Calculated properties

1. Sc₃Ni₇Cu₂ [R-3m, rhombohedral]: r2SCAN unscreened plasma energy of free electrons 2.81 eV, least unscreened plasma energy over polarisations 2.64 eV, lowest plasmon 9.94 eV, plasmonic quality −ε1/ε2 at 633 nm 0.44, sunlight absorbed by an opaque piece 34 %, daylight through a 10 nm film 23 %
2. BaRh₂Al₃ [Cmcm, orthorhombic]: r2SCAN elastic constant (C11) 134 GPa, elastic constant (C12) 83.9 GPa, elastic constant (C13) 43.0 GPa, elastic constant (C22) 144 GPa, elastic constant (C23) 72.9 GPa, elastic constant (C33) 228 GPa
3. Cd₂PtO₄ [Pbam, orthorhombic]: r2SCAN electrons per atom (filled shells, Cd 4d) 9.9, band centre from the valence band top (filled shells, Cd 4d) -7.44 eV, electrons per atom (filled shells, Pt 5d) 7.6, band centre from the valence band top (filled shells, Pt 5d) -3.70 eV, electrons per atom (filled shells, O 2p) 5.1, band centre from the valence band top (filled shells, O 2p) -3.61 eV
4. TlThCl₅ [Immm, orthorhombic]: r2SCAN+rVV10 mean Bader basin volume (Tl) 34.1 Å³, mean Bader basin volume (Th) 20.2 Å³, mean Bader basin volume (Cl) 35.5 Å³
5. Fr₂AgInBr₆ [Fm-3m, cubic]: r2SCAN+rVV10 mean electron effective mass 0.21 m_e
6. Ti₄N₃ [I4/mmm, tetragonal]: r2SCAN electrons per atom (filled shells, Ti 3d) 2.6, band centre from the Fermi level (filled shells, Ti 3d) -2.93 eV, electrons per atom (filled shells, N 2p) 4.2, band centre from the Fermi level (filled shells, N 2p) -5.40 eV
7. PdZn3 [I4/mmm]: r2SCAN mean Bader charge (Pd) -0.68 e, mean Bader charge (Zn) 0.23 e
8. Co₃Ir [P6₃/mmc, hexagonal]: r2SCAN shear modulus 87.0 GPa, Young's modulus 233 GPa, Poisson ratio 0.34, density 13 g/cm³, hydrostatic bulk modulus 247 GPa, universal anisotropy index 0.37
9. Y2SnS [R3m]: r2SCAN field gradient Vzz (Sn) -30.5 ×10²¹ V/m², field gradient's asymmetry (Sn) 0.00, field gradient Vzz (S) -0.17 ×10²¹ V/m², field gradient's asymmetry (S) 0.00, quadrupole coupling size (S) 0.292 MHz, highest NQR line (S) 0.146 MHz
10. Ti₃Rh₄Ga [Pmma, orthorhombic]: r2SCAN absorption of a small sphere in water (400 to 700 nm) 9.3 μm²/μm³, absorption of a small sphere in water (700 to 1350 nm) 5.5 μm²/μm³
11. CsCoRuF₆ [P-1, triclinic]: r2SCAN+U other spins edge below the valence band top 0.36 eV, other spins edge above the conduction band bottom 0.93 eV
12. Tm₅Si₂Sb₂ [Cmce, orthorhombic]: r2SCAN bulk modulus 69 GPa